Computed values

amorphous SiO2 with 4.1 OH per nm², MoO2Cl2 adsorbed on a full inhibitor layer of pivalic acid (bound by tBuCOOH + OH* → C5H9O2* + H2O; 2.8 per nm²), 1.45 nm² cell, gas at 10 Pa | transition-state theory on rev-vdW-DF2//r²SCAN+rVV10 (remark: not checked against measurements; one patch of a glass that a learned potential made; the slab has a lower form; with estimated vibrations) | log10 of the equilibrium fractional coverage by the intact molecule at 400 °C, ignoring reactions: -10.0